DFT results

Formula & Space group & Case & Functional & Remark & Result & experimental value \\
\hline
Zr3Al2Si & Pnma & - & r²SCAN & - & G 76 GPa; Young's modulus of elasticity 189 GPa & - \\
Ge1 Ni4 Y1 & Cmmm & - & r²SCAN & - & G 73 GPa; Young's modulus of elasticity 190 GPa & - \\
In1 Li1 Mg2 O4 & I4/mmm & - & r2SCAN+rVV10 & - & incompressibility 151 GPa & - \\
Bi1 O2 & C2/c & ion: Cu, by: interstitial, directions: 1 & a search for hops corrected in HSE06 (with a learned potential, which alone relaxed some or all structures) & here with no correction for the supercell's size & copper interstitial migration energy along the most favorable pathway (HSE06) 0.46 eV & - \\
SbS & C2/c & - & r2SCAN+rVV10 & - & heat of formation -0.2 eV/atom & - \\
TiO2 & Pm-3m & (211) surface & r²SCAN & - & γ_surf 1.1 J/m2 & TiO2 (rutile, P42/mnm): mean surface energy = 2.2 J/m² (surface enthalpy) \\
Cu1 Ni1 Sb2(11-21) slab & P-3m1 & no spin & r²SCAN & - & work function Φ 4.7 eV & - \\
B2 Ta1 Ti1 & Amm2 & hydrogen interstitial defect & r²SCAN & in a cell of 16 atoms & binding energy of an extra hydrogen atom to the host lattice 0.08 eV; relaxation volume of one H interstitial 1.6 Å^3 & - \\
Ac1 Al1 Co1(001) slab & C2/m & no spin & r²SCAN & - & work function Φ 2.5 eV & - \\
Ti6Al2C5 & R-3m & neutral Al vacancy, Al-rich & r²SCAN & - & formation energy E_f 1.8 eV & - \\
Cs6 F8 Te1 Zr1 & Fm-3m & - & r2SCAN+rVV10 & - & density 4.61 g/cm^3; energy above the convex hull of competing phases 26 meV atom⁻¹; E_coh 4.32 eV/atom & - \\
Hf4 In1 Nb8 Sb8 Si12 Te4 & Cmmm & - & r2SCAN+rVV10 & - & incompressibility 78 GPa & - \\